- cubic Laves phase NbCr₂, point defect Mg_{Nb}, site fraction 1/8: r2SCAN+rVV10 substitution energy 0.94 eV
- Al₈C₃N₄ (No. 166), point defect In_{Al} (next to 1 N), site fraction 1/24: rev-vdW-DF2 density of states within about 0.4 eV of the Fermi level 0.099 states/eV per atom
- Mg₂Ru₂Sn (100) surface (No. 127), 6.6 Å thick: rev-vdW-DF2 (remark: doubtful: it includes the strain energy of another functional's geometry) surface energy 1.53 J/m²
- 6R-tantalum diselenide: optB88-vdW density of states within about 0.4 eV of the Fermi level 0.561 states/eV per atom
- VRuRhZn (110) surface (No. 216), 8.4 Å thick: r2SCAN mean distance to the nearest neighbour 2.462 Å, distance between the film's outermost nuclei 7.014 Å, shortest distance between two atoms 2.403 Å
- Ir₄CuAl₅ (110) surface (No. 123), 6.3 Å thick: r2SCAN mean distance to the nearest neighbour 2.544 Å, distance between the film's outermost nuclei 4.427 Å, shortest distance between two atoms 2.501 Å
- Y₅Ge₃C (No. 193): PBEsol density of states within about 0.4 eV of the Fermi level 0.580 states/eV per atom
- IrCoCu₂Al₆ (No. 156), point defect Co_{Al}× (next to 6 Al, 3 Co and 3 Cu), calculated in a cell of 40 atoms: PBEsol (remark: doubtful) net spin moment of the cell 2.526 μB
- TaCuZn₂ (No. 65): HSE12s+SOC density of states within about 0.4 eV of the Fermi level 0.310 states/eV per atom
- La₃ScO₆ (010) surface (No. 38), 18.7 Å thick: MACE-MPA-0 (machine-learned potential) surface energy 1.48 J/m²
- Rh2AgSi (P4/mmm): PBEsol (remark: without LO-TO splitting) top optical phonon 372 cm⁻¹
- Fe₅Co (112̄0) surface (No. 164), 5.9 Å thick: HSE12s density of states within about 0.2 eV of the Fermi level 0.203 states/eV per atom, spin polarisation near the Fermi level 7.73 %, largest spin moment on one atom 3.306 μB